We ran RPBE on r2SCAN geometries on W migration by the interstitial mechanism in ZrN (space group Fm-3m) (remark: not checked against measurements) and found that its migration barrier (in all three dimensions) is 1.52 eV and its solution energy at the highest saddle (against bulk W) is 11.78 eV.
We ran r2SCAN+rVV10 on the reaction Ru(chd)(CO)3 → C9H7O3Ru* + H* (by C-H scission; Ru(chd)(CO)3 = tricarbonyl(1,3-cyclohexadiene)ruthenium) at a full inhibitor layer of butylphosphonic acid (bound by BuPO3H2 → PC4H10O3* + ½ H2; 5.7 per nm²) on clean (0001) surface of ruthenium (1.57 nm² supercell) (remark: not checked against measurements; a surface atom is drawn up, over an unknown barrier; from a constrained structure, not a true saddle; the reference layer relaxed to a lower form) and found that its transition-state energy (relative to the separated reactants) is 6.63 eV, its activation barrier (from the adsorbed state) is 7.11 eV and its shift of the transition-state energy by the inhibitor (inhibited less uninhibited surface, each at its best site) is 9.61 eV.
When a substitutional cadmium impurity at the carbon site (Cd(C)) in 3C-carborundum (space group F-43m) (1 × 10^20 defects per cm^3, each with charge +1 and 3 unpaired electrons, no phonon scattering by free carriers) is calculated with HSE06 (partly with r2SCAN force constants) + T-matrix and Boltzmann transport (remark: the same calculation in r2SCAN missed its lab check on dopants that give free carriers; the defect's scattering is probably a little low; leaves out scattering by the defect's spin or reorientation; may not be converged in the phonon mesh; from a small supercell, whose images affect the defect strongly), the lattice thermal conductivity at 200 K is 224 W/(m K), the lattice thermal conductivity at 400 K is 157 W/(m K) and the lattice thermal conductivity at 600 K is 120 W/(m K).
We ran DD-RSH-CAM on interstitial Co in rutile TiO2 (space group P42/mnm) (remark: a lower state may be missing; a charge may not be stable; a further charge may be stable; this method missed its lab check) and found that its highest stable charge is 4 e.
We ran PBE0-D3(BJ) on the gas-phase reaction SiH3Cl + HF → SiH3F + HCl (remark: not checked against measurements; the barrier from the reactants' complex may be much higher) and found that its activation enthalpy at 298 K (one step, from separated reactants) is 99.0 kJ/mol and its activation entropy at 298 K and 1 bar (one step, from separated reactants) is -124 J/(mol K).
We ran r2SCAN with HSE06 band edges on Ag on Si's site in β-Si3N4 (space group P63/m) (remark: an unsure finite-size correction; such peaks were too low in GaN) and found that its emission peak if radiative (hole capture at charge -3) is 2.72 eV.
We ran r²SCAN on an O atom (bonded to 1 Ga and 2 Zn; 3.10 Å from the defect) at interstitial H (charge -1; as H on metal; nearest metals Ga at 1.6 Å, Zn at 1.9 Å, Zn at 2.6 Å, Ga at 2.7 Å and Ga at 3.1 Å) in amorphous InGaZnO_x (In/Ga/Zn molar ratio 1/3/6) (remark: such values missed their lab check; a learned potential made the glass; usually not the lowest form at this charge) and found that its quadrupole coupling C_Q of ¹⁷O is 4.27 MHz and its field-gradient asymmetry η is 0.89.
We ran r²SCAN on polar orthorhombic (Pca21) HfO2 with Sr on 3.12% of the cation sites and compensating vacancies on 1.56% of the O sites ((111) film, ε_xx = ε_yy = -3%, single SQS cell (Hf31SrO63), lowest unconstrained switching pathway found, 32 f.u. switched) (remark: not checked against measurements; the path passes a structure below both polar states) and found that its switching barrier is 23.2 meV per formula unit.
We ran r²SCAN on a substitutional gold impurity at the germanium site (Au(Ge)) in zinc-blende Ge0.5Si0.5 and found that its distance from the Au atom to its nearest neighbour, Si (charge 0) is 2.36 Å and its displacement of the Au atom from the lattice site (charge 0) is 0.13 Å.
When a surface Ga atom (bonded to 3 O, and to N of the adsorbate; 1.8 Å below the adsorbate-free surface's top heavy atom) beside intact adsorbed SiMe3(NHSiMe3) on bare amorphous InGaZnO4 (coverage 0.86 per nm²) is calculated with PBEsol ΔSCF on r2SCAN+rVV10 geometries (remark: its lab check passed, but had no case like this; one small patch, and a learned potential made the glass; a bond of the surface opens), the core-level Ga 2p3/2 binding-energy shift (relative to the substrate's own line) is 0.08 eV.
When Gd,F-codoped t-ZrO2 (P42/nmc) with 12.5% Gd on the cation sublattice and 6.25% F on the anion sublattice (zero pressure, one Zr28Gd4O60F4 SQS) is calculated with r2SCAN+rVV10 (remark: not checked against measurements), the Hill bulk modulus is 184 GPa and the Hill shear modulus is 63 GPa.
We ran PBE0-D3(BJ)//ωB97X-D3(BJ) on the gas-phase ion-pair formation e⁻ + Te(NHMe)2 → Te(NHMe)⁻ + NHMe⁺ (rearranged) + e⁻ (remark: not checked against measurements) and found that its thermochemical threshold energy at 0 K is 6.54 eV.